DFT results

- Pb5O4 [P4/nmm, No. 129]: r2SCAN+rVV10 volume 21.1 Å³/atom
- Pb4Mn19As10 [P-3m1, No. 164]: r²SCAN magnetic polarization (J = μ_0M) from r2SCAN 0.00 T
- Si3As2S3 [C2, No. 5]: r2SCAN+rVV10 total magnetic moment per atom 0.00 μB per atom
- RuTi2Sr2N5 [Immm, No. 71], (001) slab: r²SCAN work function 4.26 eV
- Pt2IrO6 [Pbcn]: r²SCAN total magnetic moment per atom 0.00 μB per atom
- PtIn2Te5 [Pmma]: r2SCAN+rVV10 heat of formation -0.26 eV/atom
- TiGaN2 [R-3m, No. 166]: r²SCAN total magnetic moment per atom 0.00 μB per atom
- Ga3Cr2Si [C2, No. 5]: r²SCAN volume 14.6 Å³/atom
- V3Nb2Cr3Li4O16 [Cm, No. 8]: r2SCAN+U highest magnetic moment on any atom 2.40 μB, volume magnetization μ_0M 0.00 T, energy change from FM to the most stable non-FM ordering -24 meV per magnetic atom
- aluminium antimonate [P-421m, No. 113]: r²SCAN G 132 GPa, elastic modulus 329 GPa
- FeCl2 [I-42d]: r2SCAN+U+rVV10 volumetric mass density 2.79 g/cm3; vs measured: FeCl2 (CdCl2 type, R-3m): density = 3.16 g/cm³ (artificial material)
- Lu2Zn2O5 [C2/c]: r²SCAN volumetric mass density 7.89 g/cm3, energy of cohesion 5.63 eV/atom
- HfCu2O4 [R-3m, No. 166]: r²SCAN volumetric mass density 6.91 g/cm3, E_hull (compound itself excluded from the hull) 321 meV per atom, energy of cohesion 5.39 eV/atom, DOS(E_F) 0.63 per eV per atom
- cesium monoantimonide [P21/c, No. 14], (001) slab: r2SCAN+rVV10 surface formation energy 0.22 J m-2
- FeIr [R-3m]: r²SCAN heat of formation -0.12 eV/atom
- Zr2O [Pnnm, No. 58]: r²SCAN heat of formation -1.96 eV/atom